DFT results

| formula | theory | remark | result |
|---|---|---|---|
| gas-phase reaction SiH3(NMe2) + H2O → SiH2(NMe2)(OH) + H2 | CCSD(T)//PBE0-D3(BJ) | not checked against measurements; the barrier from the reactants' complex may be much higher | activation enthalpy at 298 K (one step, from separated reactants) 133.9 kJ/mol |
| SiH(CH3)3 + Si2H6 → CH3Si(CH3)2SiH3 + SiH4 (silylation, gas phase) | ωB97M-V//ωB97X-D3(BJ) | not checked against measurements | activation enthalpy at 298 K (from separated reactants, singlet path) 264.5 kJ/mol |